Computed values

ωB97M-V/SMD//B3LYP-D4 with no outer waters run on [Sn(NH₃)(OH)(H₂O)₃]+ in aqueous media, roughly square pyramidal, singlet finished: WBI(Sn–NH3) = 0.41, WBI of the Sn–O(hydroxide) bond = 0.65, lowest Sn–H2O bond order (Wiberg) = 0.11, highest Wiberg bond index (WBI) between Sn and a coordinated water molecule = 0.22